Simulation summary

[r2SCAN+rVV10] bare Ru(0001), band of the symmetric Ru-N stretch of N bonded to two C and two Ru (mixed with the motion of the slab's own bonds; one mode per cell) at the reacting site before the step SiMe3* → SiMe2* + Me* (earlier: SiMe3(NMe2) dissociates at its bond to NMe2), 1.0 nm² cell (remark: not checked against measurements): surface-normal component of the infrared intensity per cell = 0.8 km/mol
[DFT (r2SCAN)] sapphire (Al2O3), Hf incorporated on the Al sublattice adjacent to Y incorporated on the Al sublattice, charge +1, atom: Y with 9 O at 2.05 to 2.96 Å, part of the defect: ground-state Bader charge of Y = 2.16 e
[PBEsol ΔSCF on r2SCAN+rVV10 geometries] bare NiSi(010), in the setting Pnma, whose b is the shortest axis, Si atom (bonded to 2 F, and to 2 Si of the surface) of intact adsorbed SiF2, coverage 0.89 per nm² (remark: its lab check passed, but had no case like this; the thin slab distorts; the surface is metastable, as it has a lower form; at best metastable, as a reacted form is lower): EB(Si 2p3/2) (EF = 0, calibrated to one experimental line) = 100.99 eV, Si 2p3/2 relative binding energy (substrate line set to zero) = 1.23 eV
[DFT (r2SCAN)] Mg-doped GaSb (F-43m, 2.7×10²⁰ cm⁻³, 1.56% of Ga sites substituted), periodic array of neutral dopants, at the undoped r2SCAN+rVV10 lattice, no spin-orbit coupling (remark: not checked against measurements): hole–dopant scattering potential (rms matrix element × cell volume) for states 0.45 Å⁻¹ apart and 0.22 eV from the band edge = 42 eV Å³
[r2SCAN ΔSCF on r2SCAN+rVV10 geometries] (100) surface of Si0.5Ge0.5 with each dimer capped by OH at silicon and H at germanium, the groups alternating sides along the row, C atom (in C8H25HfN4; bonded to 3 H and N; C-N 1.44 Å; one of 6 alike) of reacted Hf(NMe2)4 (turned into C8H25HfN4 (with H from the slab, on O)), coverage 0.82 per nm² (remark: its lab check passed, but had no case like this; one random arrangement of the alloy; other products may be lower): C 1s BE (vs. E_vac of the adsorbate-free surface, one-point calibration to experiment) = 290.24 eV
[RPBE//rev-vdW-DF2] Ti(N(CH3)2)2Cl2 adsorbed on Si-terminated C54-TiSi2(111) precovered with 7.3 CH3 per nm², 1.36 nm² cell (remark: the same calculation in rev-vdW-DF2 missed its lab check on clean surfaces; the surface itself rearranges; the layer rearranges into a lower form than its reference; an adsorbed state may be short-lived; the layer has a lower arrangement that the search missed; may include a further rebuilding of the surface; it binds differently on the clean surface): weakening of adsorption relative to the clean surface (positive if weaker) = 0.16 eV
[RPBE on r2SCAN geometries] Pd2Si (P-62m), Mn incorporated on the Pd sublattice, the lowest of the inequivalent sites, rich limits set by the pure elements or spontaneous vacancies, ignoring other compounds (remark: not checked against measurements): solution energy of Mn under Pd-rich conditions, relative to bulk Mn = 0.71 eV, solution energy of Mn under Si-rich conditions, relative to bulk Mn = -0.29 eV
[DFT (PBEsol)] pristine β-Ga2O3(010), band of the Si-O stretch of O bonded to two Ga and Si (one mode per cell) at the reacting site after the step SiMe3(NMe2) → SiMe3* + NMe2*, 1.4 nm² cell (remark: such values missed their lab check in r2SCAN+rVV10; the product may have lower forms): harmonic frequency ω = 752 cm^-1
[optB88-vdW//rev-vdW-DF2] Si2Cl6 on Si-terminated NbSi2(10-12) with 5.2 Br atoms per nm² preadsorbed, 1.53 nm² cell (remark: the same calculation in rev-vdW-DF2 missed its lab check on clean surfaces; the surface itself rearranges): adsorption energy (negative values indicate binding) = -0.74 eV, weakening of adsorption relative to the clean surface (positive if weaker) = -0.07 eV
[DFT (r2SCAN)] TaSi2 (P6_222), Cl at a vacancy trap on the Ta sublattice, Cl next to 5 Si and 1 Ta (remark: rough, from a coarse k-mesh): V_rel = 8.0 Å3
[PBEsol + Kubo-Greenwood] Rh (Fm-3m), random distribution of Zr on the Rh sublattice, 12.0 per 100 lattice sites, atoms at rest, averaged over directions: residual electrical resistivity = 38.3 μΩ cm, residual electrical resistivity normalized by defect concentration = 3.2 μΩ cm per % of sites
[DFT (PBEsol)] α-cristobalite SiO2(101) with 4.9 single silanols per nm², band of the antisymmetric N-C stretch of CH3 bonded to N (mixed with the rock of CH3 bonded to N; 2 modes per cell) at the reacting site after the step O-SiMe3* + SiH(NMe2)3 → O-SiH(NMe2)2* + SiMe3(NMe2) (earlier: SiMe3(NMe2) binds at O-H and loses NMe2 as HNMe2), 1.6 nm² cell (remark: the product may have lower forms): average bond length for the stretching mode = 1.454 Å
[TASK on r2SCAN+rVV10 geometries] a shorted capacitor of wurtzite Al0.67Sc0.33N (0001) between Ti-ended TiN(111) electrodes, 8 cation planes thick, ordered alloy with zigzag chains of the rarer cation, rock-salt TiN strained to fit the film, abrupt single-domain model, with W in place of the metal of the electrode's first plane at its top interface, polarized away from the top interface (remark: not checked against measurements; the electrode is strained by up to 5.6%; an electrode reconstructed): out-of-plane electric field in the film (negative when opposite to the polarization) = 6.0 MV/cm
[r2SCAN on HSE06 geometries] h-BN, O incorporated on the N sublattice adjacent to O incorporated on the N sublattice, at the measured lattice, charge -1, spin 1/2, about C1 symmetry, nucleus: B with 1 O at 1.40 Å and 2 N at 1.46 to 1.50 Å, 2.14 Å from the atom with the most spin: ¹¹B nuclear quadrupole coupling eQV_zz/h = 3.28 MHz, Voronoi spin population of the atom = 0.110 electrons
[ωB97M-V/C-PCM//B3LYP-D4] the aqueous oxidation of the Si-H bond of Si(OH)3-H by ClO⁻, 3 further explicit waters, etchant at 1 mol/L, multistep oxidation (remark: this method missed its lab check; the change with temperature is unreliable; only the oxidant's O transfer was searched, and its Cl transfer may be much faster): decadic logarithm of the Eyring–Polanyi rate per bond in s⁻¹ at 80 °C with etchant at 1 mol dm⁻³ = 1.2
[DFT (r2SCAN)] amorphous In-Ga-Zn oxide (In:Ga:Zn = 1:1:2), 11 O atoms (those within 4 Å of the defect) at an O vacancy (charge 0; the missing O was bonded to 1 In, 1 Ga and 2 Zn; nearest metals Ga at 1.6 Å, In at 1.6 Å, Zn at 2.7 Å, Zn at 2.9 Å and Ga at 3.1 Å) (remark: not checked against measurements; a learned potential made the glass): average initial-state O 1s BE shift vs. the same atoms in the defect-free cell = -0.01 eV
[DFT (PBEsol)] a single O adatom on bare InAs(110) (remark: not checked against measurements): E_ads (vs. isolated atom, negative = bound) = -4.689 eV
[DFT (r2SCAN)] amorphous Ga-Zn oxide (Ga:Zn = 5:1), Ga atom (bonded to 4 O at 1.83 to 1.89 Å), defect-free, quenched sample 4 (remark: such values missed their lab check; a learned potential made the glass): ⁷¹Ga C_Q = 18.2 MHz, electric field gradient asymmetry parameter = 0.72
[BEEF-vdW on rev-vdW-DF2 geometries] bare Ni(111), ordered monolayer of the thiol C8H18S (R-SH → RS* + ½ H2, R = octyl), 3.85 molecules per nm², 1 per cell (remark: this kind of calculation missed its lab check; such changes were mostly too negative): work function change upon coating = -1.19 eV
[PBEsol on HSE06 geometries] monoclinic HfO2 (P2_1/c), Ca incorporated on the Hf sublattice adjacent to S incorporated on the O sublattice, charge +1, spin 1/2, on the O site with 3 Hf at a mean 2.08 Å, about C1 symmetry, nucleus: Hf with 6 O at 2.02 to 2.20 Å and 1 S at 2.50 Å, 2.5 Å from the atom with the most spin (remark: this charge is never the stable one; the isotropic part lacks core polarization): isotropic hyperfine coupling constant of ¹⁷⁷Hf = -8.27 MHz, axial part (A∥ − A_iso)/2 of the ¹⁷⁷Hf hyperfine tensor = 0.74 MHz
[DD-PBE0 on HSE06 geometries] GaN, As incorporated on the N sublattice adjacent to Sc incorporated on the Ga sublattice, charge +2, spin 1, about Cs symmetry, nucleus: Ga with 3 N at 1.89 to 1.91 Å and 1 As at 2.41 Å, 2.41 Å from the atom with the most spin, mean of 2 alike: ⁶⁹Ga quadrupolar coupling constant CQ = 52.0 MHz, Voronoi spin population of the atom = 0.065 electrons
[RPBE on r2SCAN geometries] MoC (P-6m2), Ge impurity, rich limits set by the pure elements or spontaneous vacancies, ignoring other compounds (remark: the same calculation in r2SCAN missed its lab check): Q (V_C mechanism, equilibrium, Mo-rich, from the most stable site) = 3.88 eV, Q (V_C mechanism, equilibrium, C-rich, from the most stable site) = 4.25 eV
[G0W0@ωB97X-D3(BJ)//ωB97X-D3(BJ)] gaseous BMe2Cl, name: chlorodimethylborane: electron binding energy of occupied level 7, numbered downward from the highest with degenerate levels taken together = 14.9 eV, electron binding energy of occupied level 8, numbered downward from the highest with degenerate levels taken together = 15.2 eV, electron binding energy of occupied level 9, numbered downward from the highest with degenerate levels taken together = 16.3 eV
[RPBE//r2SCAN+rVV10] hexagonal La2O3(0001) surface, bare, etch step Cl2(g) → Cl (on 1 La) + Cl (on 2 La and 1 O) (Cl2 breaking its Cl-Cl bond), 1.20 nm² cell (remark: not checked against measurements; the molecule's bond ends only stretched, and its full parting wasn't followed): ΔE (separated reactants → product) = -0.27 eV
[r2SCAN molecular dynamics] Cl-Si(111) with one Si-Cl bond on each topmost Si atom, recoil ejection of Cl from the surface, kick 50° from the outward normal at a random open azimuth to the Cl atom, which has 1 Cl-Si bond to the surface and is outermost, 1.15 nm² cell at 0 K, one trajectory after a recoil of 6.139 eV: Cl restoring force (t = 16.07 fs) = 2.53 eV/Å, Cl restoring force (t = 39.5 fs) = 0.80 eV/Å, Cl restoring force (t = 69.51 fs) = -0.10 eV/Å, Cl restoring force (t = 100.42 fs) = 0.03 eV/Å, Cl restoring force (t = 128.14 fs) = 0.06 eV/Å, Cl restoring force (t = 155.96 fs) = 0.06 eV/Å
[HSE06 on r2SCAN geometries] non-crystalline In–Ga–Zn oxide with [In]:[Ga]:[Zn] = 1:3:2, metal with a share of the trapped electrons at an O vacancy holding one H (charge -1; with two electrons trapped on metals) (remark: such values missed their lab check; a learned potential made the glass; some sites may ionize in a larger cell; some sites aren't minima in HSE06; some sites include a lasting rearrangement of the glass; most sites are probably less stable than at charge +1): site-averaged magnitude of the ⁷¹Ga NMR quadrupolar coupling C_Q (22 such Ga sites) = 23.8 MHz, min abs(C_Q) of ⁷¹Ga for 22 sites with Ga as that atom = 13.3 MHz, largest absolute ⁷¹Ga NQCC (C_Q) across 22 sites where that atom is Ga = 44.9 MHz, standard deviation (1σ) of the magnitude of the ⁷¹Ga quadrupolar coupling constant C_Q over 22 sites where that atom is Ga = 7.4 MHz
[r2SCAN-D4//ωB97X-D3(BJ)] reactant complex (RC) of the protolysis InClI2(g) + HI(g) → InI3(g) + HCl(g), singlet (remark: not checked against measurements): enthalpy minus the summed enthalpies of the isolated reactants, all at 298 K = -24.7 kJ mol⁻¹
[HSE06 at r2SCAN's lattice] GaAs, antisite As on the Ga sublattice adjacent to a H interstitial defect, charge +1, C3v symmetry: length of the H–As bond at the defect center in a supercell of 64 lattice sites with single-k-point sampling = 1.536 Å
[DFT (r2SCAN)] SiO2 layer on Si0.75Ge0.25(001) strained to match silicon in-plane, Si dangling bond (backed by two Si and one Ge, a centre of the Pb family) with P in place of the Si near the interface, 0.9 Å into the Si0.75Ge0.25 from interface 1 (remark: one site in one model; not checked against measurements): passivation reaction energy (negative if exothermic) exchanging atoms with black P and Si (Fermi level at mid-gap of Si0.75Ge0.25) = -1.53 eV
[r2SCAN ΔSCF] amorphous gallium zinc oxide with an atomic Ga:Zn ratio of 1:1, Zn atom (neighbours O at 1.83 and 2.01 Å; H at 1.54 Å; nearest metal Ga at 3.03 Å; 1.54 Å from the defect) at an O vacancy holding one H (charge +1; as H on metal; the missing O was bonded to 1 Ga and 3 Zn; nearest metals Zn at 2.0 Å, Zn at 2.0 Å, Ga at 2.1 Å, Zn at 2.1 Å and Ga at 3.2 Å) (remark: not checked against measurements; a learned potential made the glass; without the cell's charged background, about 0.2 eV higher per unit of positive charge): Zn 2p chemical shift in binding energy, referenced to the average of all Zn sites in the defect-free film = 0.64 eV
[PBEsol on r2SCAN+rVV10 geometries] wurtzite-phase Al0.67Sc0.33N(0001) layer between two platinum (111) contacts held at the same potential, 8 cation planes thick, ordered alloy with zigzag chains of the rarer cation, fcc Pt strained to fit the film, single domain, with In in place of all the outermost cations at its top interface, polarized away from the top interface (remark: not checked against measurements; an interface reacted): change in electron barrier height at the top interface relative to the stoichiometric interface = 0.54 eV
[ωB97M-V/C-PCM//B3LYP-D4] the aqueous cleavage of the Ge-Ge bond of Ge(OH)-Ge at a corner of a ten-atom cage cut from germanium and capped with H, as on a (111) face (a cluster model of germanium) by HF2⁻, 3 further explicit waters, etchant at 1 mol/L, associative path (remark: this method missed its lab check; the change with temperature is unreliable; ωB97M-V's barriers for Ge and SiGe are far above those from measured etch rates): decadic logarithm of the Eyring–Polanyi rate per bond in s⁻¹ at 80 °C with etchant at 1 mol dm⁻³ = -9.6